Calculated properties

PdAuSn4 (space group P21/c) was studied in DFT-r2SCAN, where its unsigned quadrupole coupling constant (QCC) of Au equals 237 MHz and its highest Au NQR frequency equals 123 MHz. Within DFT-r2SCAN, TaEuBa2O6 (space group #148) (temp. 300 K) is found to have a lattice contribution to the thermal conductivity of 1.5 W/(m·K), a monoisotopic lattice thermal conductivity of 1.5 W/(m·K), a lattice thermal conductivity at a grain size of 100 nm of 1.4 W/(m·K), a lattice thermal diffusivity of 0.66 mm²/s, an isochoric heat capacity Cv of 2.27 MJ/(m³ K) and a Cv-weighted anharmonic phonon linewidth as % of frequency of 5.1. Within DFT-r2SCAN, the 193Ir Mössbauer parameters of Sn2Ga3Ir6B2 (space group #189) is found to have a ΔEQ(Ir) of -4.12 mm/s, an EFG Vzz (Ir) of -24.8 ×10²¹ V/m² and an EFG asymmetry (Ir) of 0.69. BiIrAs (space group #14) was studied in GW (G0W0 from HSE06), where its calculated energy band gap equals 0.34 eV.